Within r2SCAN-D4/SMD//B3LYP-D4, the Si-N cleavage reaction in silicon nitride wet etching by aqueous OH⁻ (model cluster Si(NH2)F2-NH2) (with 3 extra explicit water molecules and 1 M etchant, via an associative route) (remark: this method missed its lab check) is found to have a relative Gibbs energy of the pre-reactive complex (25 °C, separated reactants as zero) of 30.0 kJ/mol, a first transition-state free energy with respect to infinitely separated reactants (silicon–oxygen bond formation and hydrogen transfer, 25 °C) of 39.6 kJ/mol, a free-energy difference at 25 °C (first intermediate, an adduct, minus separated reactants) of -38.3 kJ/mol, a Gibbs free energy change from the isolated reactants to the second transition state (hydrogen transfer) at 25 °C of -24.2 kJ/mol, a ΔG of the second intermediate vs. separated reactants (adduct, 25 °C) of -30.4 kJ/mol and a free energy of the third transition state (Si-N bond breaking with hydrogen transfer) with respect to the isolated reactants at 25 °C of -17.6 kJ/mol.

the aqueous cleavage of the Si-Cl bond of SiCl2(OH)-Cl by acid hydrolysis with H3O⁺ (3 further explicit waters, etchant at 1 mol/L, associative path) was studied in PBE0-D3(BJ)/SMD//B3LYP-D4 (remark: this method missed its lab check; probably too high, as the hydronium must stay beside the bond), where its relative Gibbs energy of the pre-reactive complex (25 °C, separated reactants as zero) equals 26.8 kJ/mol, its G(TS1) − G(separated reactants) for Si–O formation at 25 °C equals 72.2 kJ/mol, its free-energy difference at 25 °C (first intermediate, an adduct, minus separated reactants) equals 69.3 kJ/mol, its ΔG of the second intermediate vs. separated reactants (adduct, 25 °C) equals 61.0 kJ/mol, its ΔG‡ for Si-Cl bond cleavage via TS3 measured from the separated reactants at 25 °C equals 67.0 kJ/mol and its free energy of the product complex with respect to the isolated reactants at 25 °C equals 23.4 kJ/mol.

the reaction of SiH2(NH2)-NHSiH3 (H-rich nitride or polysilazane model cluster) with OH⁻ in water to break the Si–N bond (with 3 extra explicit water molecules and 1 M etchant, via an associative route) was studied in ωB97M-V/SMD//B3LYP-D4 (remark: this method missed its lab check), where its relative Gibbs energy of the pre-reactive complex (25 °C, separated reactants as zero) equals 33.0 kJ/mol, its first transition-state free energy with respect to infinitely separated reactants (silicon–oxygen bond formation and hydrogen transfer, 25 °C) equals 49.5 kJ/mol, its ΔG_IM relative to the sum of the isolated reactants (adduct intermediate, T = 25 °C) equals 11.2 kJ/mol, its free energy of the second transition state (Si–N bond breaking and 2 hydrogen transfers) with respect to the isolated reactants at 25 °C equals 48.8 kJ/mol and its free energy of the product complex with respect to the isolated reactants at 25 °C equals -26.5 kJ/mol.

the SiH2(OH)-SnH3 + HO2⁻ reaction in aqueous solution (Si–Sn bond oxidation, SiGeSn cluster model) (3 additional explicit water molecules, 1 M etchant, stepwise oxidation) was studied in ωB97M-V/C-PCM//B3LYP-D4 (remark: this method missed its lab check), where its relative Gibbs energy of the pre-reactive complex (25 °C, separated reactants as zero) equals -20.1 kJ/mol, its G(TS1) − G(separated reactants) for Si–O formation at 25 °C equals 11.3 kJ/mol, its free-energy difference at 25 °C (first intermediate, an adduct, minus separated reactants) equals -14.8 kJ/mol, its ΔG of TS2 vs. separated reactants (Si–Sn cleavage, 25 °C) equals -6.2 kJ/mol, its Gibbs free energy change at 25 °C from the separated reactants to the second intermediate, with the bond broken and a new group bonded to the central atom equals -62.8 kJ/mol and its Gibbs energy of the third transition state relative to the separated reactants (Sn-O forms and O-O breaks, 25 °C) equals -24.2 kJ/mol.

the aqueous cleavage of the Ti-N bond of Ti(OOH)(OH)2-NHTi(OH)3 (a cluster model of titanium nitride in peroxide) by H3PO4 (plus 3 explicit H2O, etchant conc. 1 M, route beginning with attachment of the incoming group to the metal) was studied in LC-ωPBE-D3(BJ)/SMD//B3LYP-D4 (remark: this method missed its lab check; includes the metal's uptake of water; the metal may hold too few waters; forms with a further bridge, which can be much lower, were left out), where its relative Gibbs energy of the pre-reactive complex (25 °C, separated reactants as zero) equals -10.7 kJ/mol, its G(TS1) − G(separated reactants) for Ti–O formation at 25 °C equals 21.5 kJ/mol, its G(first intermediate) − G(separated reactants) at 25 °C (intermediate with the bond intact and a new non-water group on the metal) equals 10.8 kJ/mol, its Gibbs free energy of the second intermediate (bond intact, new non-water ligand on the metal) relative to the separated reactants at 25 °C equals -37.7 kJ/mol, its ΔG‡ for Ti-N bond cleavage via TS3 measured from the separated reactants at 25 °C equals -0.8 kJ/mol and its free energy of the product complex with respect to the isolated reactants at 25 °C equals -85.1 kJ/mol.

Within ωB97M-V/SMD//B3LYP-D4, the aqueous cleavage of the Ga-O bond of Ga(OH)2(H2O)-OIn(OH)2(H2O) (a cluster model of an oxide of In, Ga, Zn or Sn, such as IGZO or ITO) by H2O2 (keeping its O-O bond) (plus 3 explicit H2O, etchant conc. 1 M, route beginning with attachment of the incoming group to the metal) (remark: this method missed its lab check; includes the metal's uptake of water; the metal may hold too few waters; forms with a further bridge, which can be much lower, were left out) is found to have a relative Gibbs energy of the pre-reactive complex (25 °C, separated reactants as zero) of -33.0 kJ/mol, a first transition-state free energy with respect to infinitely separated reactants (gallium–oxygen bond formation and hydrogen transfer, 25 °C) of -7.7 kJ/mol, a Gibbs energy with respect to the infinitely separated reactants of the intermediate with the bond intact and a new group other than water coordinated to the metal at 25 °C of -26.4 kJ/mol, a ΔG of TS2 vs. separated reactants (Ga–O cleavage, 25 °C) of 5.4 kJ/mol and a free energy of the product complex with respect to the isolated reactants at 25 °C of -16.9 kJ/mol.

Within ωB97M-V/SMD//B3LYP-D4, the aqueous oxidation of the Si-Si bond of Si(SiH3)2(OH)-SiH3 (a cluster model of silicon) by peracetic acid (3 further explicit waters, etchant at 1 mol/L, multistep oxidation) (remark: this method missed its lab check) is found to have a relative Gibbs energy of the pre-reactive complex (25 °C, separated reactants as zero) of 21.7 kJ/mol, a G(TS1) − G(separated reactants) for Si–O formation at 25 °C of 86.4 kJ/mol, a ΔG_IM relative to the sum of the isolated reactants (adduct intermediate, T = 25 °C) of 78.0 kJ/mol, a TS2 free energy at 25 °C referenced to infinitely separated reactants (Si-O bond making, Si-Si and O-O bond breaking) of 87.3 kJ/mol and a free energy of the product complex with respect to the isolated reactants at 25 °C of -505.3 kJ/mol.

Within r2SCAN-D4/SMD//B3LYP-D4, the aqueous cleavage of the Si-O bond of Si(OH)3-OH by HF with H3O⁺ (3 further explicit waters, etchant at 1 mol/L, its parts already together, associative path) (remark: this method missed its lab check) is found to have a relative Gibbs energy of the pre-reactive complex (25 °C, separated reactants as zero) of 20.5 kJ/mol, a Gibbs free energy of the first transition state (Si-F bond formation and 3 H transfers) relative to the separated reactants at 25 °C of 53.4 kJ/mol, a ΔG_IM relative to the sum of the isolated reactants (adduct intermediate, T = 25 °C) of 16.7 kJ/mol, a ΔG of TS2 vs. separated reactants (Si–O cleavage, 25 °C) of 25.4 kJ/mol and a free energy of the product complex with respect to the isolated reactants at 25 °C of -4.2 kJ/mol.

Si-C bond breaking by OH⁻ in the water-solvated Si(CH3)3-CH3 cluster model of a low-permittivity organosilicate (direct reaction in 1 M etchant without forming an adduct, 3 extra explicit solvent waters) was studied in r2SCAN-D4/SMD//B3LYP-D4 (remark: this method missed its lab check), where its relative Gibbs energy of the pre-reactive complex (25 °C, separated reactants as zero) equals 27.0 kJ/mol, its Gibbs energy of the transition state relative to the separated reactants (Si-O forms, Si-C breaks and 2 H transfers, 25 °C) equals 172.6 kJ/mol and its free energy of the product complex with respect to the isolated reactants at 25 °C equals -83.5 kJ/mol.

water-induced Si–Si bond scission in the SiH2(OH)-SiH2OH cluster model of silicon in aqueous solution (neat H₂O, associative path, 3 added explicit H₂O) was studied in LC-ωPBE-D3(BJ)/SMD//B3LYP-D4 (remark: this method missed its lab check), where its relative Gibbs energy of the pre-reactive complex (25 °C, separated reactants as zero) equals 8.2 kJ/mol, its free-energy difference at 25 °C (first intermediate, an adduct, minus separated reactants) equals 91.7 kJ/mol, its free energy of the second transition state (Si–Si bond breaking) with respect to the isolated reactants at 25 °C equals 122.5 kJ/mol, its Gibbs free energy change at 25 °C from the separated reactants to the second intermediate, with the bond broken and a new group bonded to the central atom equals 89.8 kJ/mol, its free energy of the third transition state (3 hydrogen transfers) relative to the isolated reactants at 25 °C equals 86.3 kJ/mol and its free energy of the product complex with respect to the isolated reactants at 25 °C equals -91.7 kJ/mol.

Within r2SCAN-D4/SMD//B3LYP-D4, the aqueous cleavage of the B-O bond of [B(OH)3-OSiH3]⁻ (a cluster model of borosilicate glass) by H3PO4 (3 additional explicit water molecules, 1 M etchant, dissociative pathway) (remark: this method missed its lab check) is found to have a relative Gibbs energy of the pre-reactive complex (25 °C, separated reactants as zero) of -23.1 kJ/mol, a Gibbs energy of the first transition state relative to the separated reactants (B-O breaks, 25 °C) of -3.8 kJ/mol, a Gibbs free energy of the intermediate (bond cleaved, nothing in its place) relative to the separated reactants at 25 °C of -46.5 kJ/mol, a G(TS2) − ΣG(isolated reactants) for the B–O bond-forming step at 25 °C of -7.4 kJ/mol and a free energy of the product complex with respect to the isolated reactants at 25 °C of -14.6 kJ/mol.

Within DLPNO-CCSD(T)/CBS//B3LYP-D4 plus ωB97M-V/SMD solvation, the aqueous cleavage of the Si-O bond of Si(OH)3-OPO(OH)2 (a cluster model of phosphosilicate glass) by HF with H3O⁺ (3 extra explicit H2O, [preassociated etchant] = 1 M, associative mechanism) (remark: this method missed its lab check) is found to have a relative Gibbs energy of the pre-reactive complex (25 °C, separated reactants as zero) of 10.6 kJ/mol, a Gibbs free energy of the first transition state (Si-F bond formation and 2 H transfers) relative to the separated reactants at 25 °C of 39.9 kJ/mol, a free-energy difference at 25 °C (first intermediate, an adduct, minus separated reactants) of -16.7 kJ/mol, a Gibbs free energy change from the isolated reactants to the second transition state (hydrogen transfer) at 25 °C of 1.9 kJ/mol, a ΔG of the second intermediate vs. separated reactants (adduct, 25 °C) of -9.8 kJ/mol and a ΔG‡ for Si-O bond cleavage via TS3 measured from the separated reactants at 25 °C of -1.0 kJ/mol.

Si-N bond breaking in silicon nitride (modeled by the cluster Si(OH)3-N(SiH3)2) by H2O with assistance from 1,2-ethanediamine in aqueous solution (with 3 extra explicit water molecules and 1 M etchant, via an associative route) was studied in ωB97M-V/SMD//B3LYP-D4 (remark: this method missed its lab check), where its relative Gibbs energy of the pre-reactive complex (25 °C, separated reactants as zero) equals 3.9 kJ/mol, its first transition-state free energy with respect to infinitely separated reactants (silicon–oxygen bond formation and hydrogen transfer, 25 °C) equals 56.3 kJ/mol, its free-energy difference at 25 °C (first intermediate, an adduct, minus separated reactants) equals 33.1 kJ/mol, its Gibbs free energy change from the isolated reactants to the second transition state (hydrogen transfer) at 25 °C equals 63.5 kJ/mol, its ΔG of the second intermediate vs. separated reactants (adduct, 25 °C) equals 52.5 kJ/mol and its free energy of the product complex with respect to the isolated reactants at 25 °C equals -20.9 kJ/mol.

Within ωB97M-V/SMD//B3LYP-D4, the aqueous cleavage of the Si-O bond of Si(CH3)(OH)2-OSiH3 (a cluster model of a low-k organosilicate) by NH3 (3 further explicit waters, etchant at 1 mol/L, associative path) (remark: this method missed its lab check) is found to have a relative Gibbs energy of the pre-reactive complex (25 °C, separated reactants as zero) of 29.2 kJ/mol, a G(TS1) − G(separated reactants) for Si–N formation at 25 °C of 57.0 kJ/mol, a ΔG_IM relative to the sum of the isolated reactants (adduct intermediate, T = 25 °C) of 56.6 kJ/mol, a ΔG of TS2 vs. separated reactants (Si–O cleavage, 25 °C) of 112.1 kJ/mol and a free energy of the product complex with respect to the isolated reactants at 25 °C of 85.2 kJ/mol.

the oxidative attack of peracetic acid on the Si–Ge bond of Si(SiH3)2(OH)–GeH3 (a cluster mimicking SiGe) in aqueous medium (3 additional explicit water molecules, 1 M etchant, stepwise oxidation) was studied in LC-ωPBE-D3(BJ)/SMD//B3LYP-D4 (remark: this method missed its lab check), where its relative Gibbs energy of the pre-reactive complex (25 °C, separated reactants as zero) equals 16.3 kJ/mol, its Gibbs free energy of the first transition state (Si-O bond formation and 2 H transfers) relative to the separated reactants at 25 °C equals 85.0 kJ/mol, its ΔG_IM relative to the sum of the isolated reactants (adduct intermediate, T = 25 °C) equals 80.5 kJ/mol, its Gibbs energy at 25 °C of the 2nd TS (forming bond Ge–O, breaking bonds Si–Ge and O–O) minus that of the separated reactants equals 105.4 kJ/mol and its free energy of the product complex with respect to the isolated reactants at 25 °C equals -429.9 kJ/mol.

Within r2SCAN-D4/SMD//B3LYP-D4, the aqueous oxidation of the Si-Si bond of Si(SiH3)2(OH)-SiH3 (a cluster model of silicon) by H2O2 (1 further explicit water, etchant at 1 mol/L, multistep oxidation) (remark: this method missed its lab check) is found to have a relative Gibbs energy of the pre-reactive complex (25 °C, separated reactants as zero) of 24.7 kJ/mol, a Gibbs free energy of the first transition state (Si-O bond formation and 2 H transfers) relative to the separated reactants at 25 °C of 101.6 kJ/mol, a ΔG_IM relative to the sum of the isolated reactants (adduct intermediate, T = 25 °C) of 88.8 kJ/mol, a relative Gibbs energy of TS2 at 25 °C (forming Si–O, breaking Si–Si and O–O, 2 H transfers, separated reactants = 0) of 83.3 kJ/mol and a free energy of the product complex with respect to the isolated reactants at 25 °C of -490.6 kJ/mol.

HCl attack on a Si(OH)F2-OSiH3 cluster representing SiO2 with Si–O bond rupture in aqueous medium (3 extra explicit H2O, [preassociated etchant] = 1 M, associative mechanism) was studied in ωB97M-V/SMD//B3LYP-D4 (remark: this method missed its lab check), where its relative Gibbs energy of the pre-reactive complex (25 °C, separated reactants as zero) equals 18.2 kJ/mol, its G(TS1) − G(separated reactants) for Si–Cl formation at 25 °C equals 49.2 kJ/mol, its ΔG_IM relative to the sum of the isolated reactants (adduct intermediate, T = 25 °C) equals 46.7 kJ/mol, its Gibbs energy of the Si–O cleavage/H-transfer transition state TS2 at 25 °C relative to the reactants at infinite separation equals 82.1 kJ/mol and its free energy of the product complex with respect to the isolated reactants at 25 °C equals 55.7 kJ/mol.

Within r2SCAN-D4/SMD//B3LYP-D4, water attack on cluster-modeled SiGe (SiH2(GeH3)-GeH3) with Si-Ge bond rupture in aqueous solution (neat H₂O, associative path, 3 added explicit H₂O) (remark: this method missed its lab check) is found to have a relative Gibbs energy of the pre-reactive complex (25 °C, separated reactants as zero) of 19.1 kJ/mol, a free-energy difference at 25 °C (first intermediate, an adduct, minus separated reactants) of 99.5 kJ/mol, a ΔG of TS2 vs. separated reactants (Si–Ge cleavage, 25 °C) of 108.4 kJ/mol, a Gibbs free energy change at 25 °C from the separated reactants to the second intermediate, with the bond broken and a new group bonded to the central atom of 91.2 kJ/mol, a free energy of the third transition state (2 hydrogen transfers) relative to the isolated reactants at 25 °C of 81.4 kJ/mol and a free energy of the product complex with respect to the isolated reactants at 25 °C of -31.0 kJ/mol.

Within PBE0-D3(BJ)/SMD//B3LYP-D4, Si–O bond cleavage in Si(OSiH3)2F-OSiH3 (SiO2 cluster model) by HO2⁻ in aqueous solution with the anion's O–O bond left intact (with 3 extra explicit water molecules and 1 M etchant, via an associative route) (remark: this method missed its lab check) is found to have a relative Gibbs energy of the pre-reactive complex (25 °C, separated reactants as zero) of 27.9 kJ/mol, a G(TS1) − G(separated reactants) for Si–O formation at 25 °C of 36.5 kJ/mol, a ΔG_IM relative to the sum of the isolated reactants (adduct intermediate, T = 25 °C) of -8.5 kJ/mol, a Gibbs energy of the Si–O cleavage/H-transfer transition state TS2 at 25 °C relative to the reactants at infinite separation of 50.0 kJ/mol and a free energy of the product complex with respect to the isolated reactants at 25 °C of -3.1 kJ/mol.

the aqueous cleavage of the Si-F bond of Si(OSiH3)(OH)2-F (a cluster model of fluorinated SiO2) by acid hydrolysis with H3O⁺ (with 3 extra explicit water molecules and 1 M etchant, via an associative route) was studied in DLPNO-CCSD(T)/CBS//B3LYP-D4 plus ωB97M-V/SMD solvation (remark: this method missed its lab check; probably too high, as the hydronium must stay beside the bond), where its relative Gibbs energy of the pre-reactive complex (25 °C, separated reactants as zero) equals 35.6 kJ/mol, its G(TS1) − G(separated reactants) for Si–O formation at 25 °C equals 71.1 kJ/mol, its free-energy difference at 25 °C (first intermediate, an adduct, minus separated reactants) equals 67.9 kJ/mol, its Gibbs free energy change from the isolated reactants to the second transition state (hydrogen transfer) at 25 °C equals 98.2 kJ/mol, its ΔG of the second intermediate vs. separated reactants (adduct, 25 °C) equals 94.0 kJ/mol and its free energy of the third transition state (Si-F bond breaking with hydrogen transfer) with respect to the isolated reactants at 25 °C equals 112.6 kJ/mol.

the aqueous cleavage of the Si-H bond of Si(SiH3)(CH3)(OH)-H (a cluster model of silicon with carbon) by water (neat H₂O, associative path, 3 added explicit H₂O) was studied in LC-ωPBE-D3(BJ)/SMD//B3LYP-D4 (remark: this method missed its lab check), where its relative Gibbs energy of the pre-reactive complex (25 °C, separated reactants as zero) equals 12.7 kJ/mol, its ΔG_IM relative to the sum of the isolated reactants (adduct intermediate, T = 25 °C) equals 114.7 kJ/mol, its ΔG(separated reactants → TS2) at 25 °C (2 H transfers with Si–H bond breaking) equals 118.8 kJ/mol and its free energy of the product complex with respect to the isolated reactants at 25 °C equals -68.3 kJ/mol.

F⁻-induced Si–Ge bond scission in the SiGe model cluster SiH2(OH)-Ge(GeH3)3 in water (with 3 extra explicit water molecules and 1 M etchant, via an associative route) was studied in ωB97M-V/C-PCM//B3LYP-D4 (remark: this method missed its lab check), where its relative Gibbs energy of the pre-reactive complex (25 °C, separated reactants as zero) equals 27.8 kJ/mol, its G(TS1) − G(separated reactants) for Si–F formation at 25 °C equals 37.7 kJ/mol, its free-energy difference at 25 °C (first intermediate, an adduct, minus separated reactants) equals 14.1 kJ/mol, its ΔG of TS2 vs. separated reactants (Si–Ge cleavage, 25 °C) equals 2.9 kJ/mol, its Gibbs free energy change at 25 °C from the separated reactants to the second intermediate, with the bond broken and a new group bonded to the central atom equals -12.9 kJ/mol and its G(TS3, H transfer) − G(isolated reactants) at 25 °C equals 11.9 kJ/mol.

Within LC-ωPBE-D3(BJ)/SMD//B3LYP-D4, the wet chemical oxidation of the In-P bond in InP (cluster model In(OH)2(H2O)-PH2) by aqueous Br2 (3 further explicit waters, etchant at 1 mol/L) (remark: this method missed its lab check; includes the metal's uptake of water; the metal may hold too few waters) is found to have a relative Gibbs energy of the pre-reactive complex (25 °C, separated reactants as zero) of 9.1 kJ/mol and a free energy of the product complex with respect to the isolated reactants at 25 °C of -313.9 kJ/mol.

water attack on cluster-modeled Y2O3 (YCl2(H2O)-OY(OH)2(H2O)) with Y-O bond rupture in aqueous solution (pure-water hydrolysis, 3 explicit water molecules added) was studied in PBE0-D3(BJ)/SMD//B3LYP-D4 (remark: this method missed its lab check; includes the metal's uptake of water; the metal may hold too few waters; forms with a further bridge, which can be much lower, were left out), where its relative Gibbs energy of the pre-reactive complex (25 °C, separated reactants as zero) equals -74.2 kJ/mol, its activation free energy ΔG‡ for breaking the Y-O bond at 25 °C (referenced to infinitely separated reactants) equals -36.6 kJ/mol and its free energy of the product complex with respect to the isolated reactants at 25 °C equals -59.2 kJ/mol.

Within ωB97M-V/C-PCM//B3LYP-D4, OH⁻ attack on the germanium model cluster GeH(GeH3)2-H in water with cleavage of the Ge–H bond (direct reaction in 1 M etchant without forming an adduct, 3 extra explicit solvent waters) (remark: this method missed its lab check) is found to have a relative Gibbs energy of the pre-reactive complex (25 °C, separated reactants as zero) of 45.9 kJ/mol, a Gibbs free energy of the intermediate (bond cleaved, new group on the central atom) relative to the separated reactants at 25 °C of 121.4 kJ/mol, a Gibbs free energy change from the isolated reactants to the second transition state (hydrogen transfer) at 25 °C of 119.7 kJ/mol and a free energy of the product complex with respect to the isolated reactants at 25 °C of 20.0 kJ/mol.

Within r2SCAN-D4/SMD//B3LYP-D4, the aqueous cleavage of the Si-Si bond of Si(OH)3-SiH3 (a cluster model of silicon) by HF with acetic acid (3 further explicit waters, etchant at 1 mol/L, its parts already together, associative path) (remark: this method missed its lab check) is found to have a relative Gibbs energy of the pre-reactive complex (25 °C, separated reactants as zero) of 10.0 kJ/mol, a G(TS1) − G(separated reactants) for Si–F formation at 25 °C of 43.0 kJ/mol, a ΔG_IM relative to the sum of the isolated reactants (adduct intermediate, T = 25 °C) of 31.1 kJ/mol, a Gibbs free energy of TS2 (Si–Si cleavage and H transfer) relative to the separated reactants at 25 °C of 67.2 kJ/mol and a free energy of the product complex with respect to the isolated reactants at 25 °C of -114.7 kJ/mol.

Within PBE0-D3(BJ)/SMD//B3LYP-D4, the aqueous cleavage of the Si-O bond of Si(OH)2-O in the ring Si(OH)2O(Si(OH)2O)3 (a cluster model of SiO2) by water (neat H₂O, associative path, 3 added explicit H₂O) (remark: this method missed its lab check) is found to have a relative Gibbs energy of the pre-reactive complex (25 °C, separated reactants as zero) of -16.6 kJ/mol, a G(TS1) − G(separated reactants) for Si–O formation at 25 °C of 42.4 kJ/mol, a free-energy difference at 25 °C (first intermediate, an adduct, minus separated reactants) of 36.3 kJ/mol, a ΔG of the second intermediate vs. separated reactants (adduct, 25 °C) of 63.8 kJ/mol, a G(TS3, H transfer) − G(isolated reactants) at 25 °C of 70.3 kJ/mol and a G_rel of the 3rd intermediate (adduct, T = 25 °C, zero at isolated reactants) of 64.5 kJ/mol.

Within ωB97M-V/SMD//B3LYP-D4, the aqueous cleavage of the Si-Br bond of SiH2(SiH3)-Br (a cluster model of silicon after a halogen's etch) by HF2⁻ (3 further explicit waters, etchant at 1 mol/L, associative path) (remark: this method missed its lab check) is found to have a relative Gibbs energy of the pre-reactive complex (25 °C, separated reactants as zero) of 31.4 kJ/mol, a ΔG_IM relative to the sum of the isolated reactants (adduct intermediate, T = 25 °C) of -29.4 kJ/mol, a Gibbs energy of the second transition state relative to the separated reactants (Si-O forms and Si-Br breaks, 25 °C) of -10.0 kJ/mol and a free energy of the product complex with respect to the isolated reactants at 25 °C of -42.0 kJ/mol.

the aqueous cleavage of the Si-O bond of SiF2-O in the ring SiF2O(SiH2O)4 (a cluster model of SiO2) by HF (with 3 extra explicit water molecules and 1 M etchant, via an associative route) was studied in PBE0-D3(BJ)/SMD//B3LYP-D4 (remark: this method missed its lab check), where its relative Gibbs energy of the pre-reactive complex (25 °C, separated reactants as zero) equals 26.9 kJ/mol, its first transition-state free energy with respect to infinitely separated reactants (silicon–fluorine bond formation and hydrogen transfer, 25 °C) equals 41.1 kJ/mol, its ΔG_IM relative to the sum of the isolated reactants (adduct intermediate, T = 25 °C) equals 20.0 kJ/mol, its Gibbs energy of the Si–O cleavage/H-transfer transition state TS2 at 25 °C relative to the reactants at infinite separation equals 48.8 kJ/mol and its free energy of the product complex with respect to the isolated reactants at 25 °C equals 27.8 kJ/mol.

the aqueous cleavage of the Si-O bond of SiF3-OH by OH⁻ (with 3 extra explicit water molecules and 1 M etchant, via an associative route) was studied in PBE0-D3(BJ)/SMD//B3LYP-D4 (remark: this method missed its lab check), where its relative Gibbs energy of the pre-reactive complex (25 °C, separated reactants as zero) equals -45.8 kJ/mol, its Gibbs free energy of the first transition state (Si-O bond formation and 2 H transfers) relative to the separated reactants at 25 °C equals -2.9 kJ/mol, its free-energy difference at 25 °C (first intermediate, an adduct, minus separated reactants) equals -70.0 kJ/mol, its G(TS2) − ΣG(isolated reactants) for the Si–O bond-forming step at 25 °C equals -27.8 kJ/mol, its ΔG of the second intermediate vs. separated reactants (adduct, 25 °C) equals -30.7 kJ/mol and its free energy of the third transition state (2 hydrogen transfers) relative to the isolated reactants at 25 °C equals -4.2 kJ/mol.

the splitting of the SiH(OH)-Si bond by H2O at a (100)-type edge atom of a water-solvated ten-atom silicon cage with dangling bonds saturated by hydrogen (neat H₂O, direct path not via an adduct, 3 added explicit H₂O) was studied in ωB97M-V/C-PCM//B3LYP-D4 (remark: this method missed its lab check), where its relative Gibbs energy of the pre-reactive complex (25 °C, separated reactants as zero) equals 15.9 kJ/mol, its Gibbs energy of the first transition state relative to the separated reactants (Si-O forms, Si-Si breaks and 2 H transfers, 25 °C) equals 86.2 kJ/mol, its Gibbs free energy of the intermediate (bond cleaved, new group on the central atom) relative to the separated reactants at 25 °C equals 80.0 kJ/mol, its G_rel of the 2nd TS (2 H transfers, T = 25 °C, zero at isolated reactants) equals 86.3 kJ/mol and its free energy of the product complex with respect to the isolated reactants at 25 °C equals -59.6 kJ/mol.

Within PBE0-D3(BJ)/SMD//B3LYP-D4, the GeH(SiH3)2-GeH3 + H2O2 reaction in water (Ge-Ge bond oxidation, SiGe cluster model) (oxidation in a single elementary step, 1 molar etchant, 3 more waters included explicitly) (remark: this method missed its lab check) is found to have a relative Gibbs energy of the pre-reactive complex (25 °C, separated reactants as zero) of 28.5 kJ/mol, a Gibbs energy of the transition state relative to the separated reactants (2 Ge-O bonds form, Ge-Ge breaks, O-O breaks and 4 H transfers, 25 °C) of 159.3 kJ/mol and a free energy of the product complex with respect to the isolated reactants at 25 °C of -302.4 kJ/mol.